Simulation summary

formula & symmetry & case & method & remark & defect formation enthalpy ΔH_f [eV] \\
\hline
VGe3 & Pm-3n & neutral H interstitial, 32-atom cell, Ge-rich & r²SCAN & doubtful: it includes the strain energy of another functional's geometry & 1.1 \\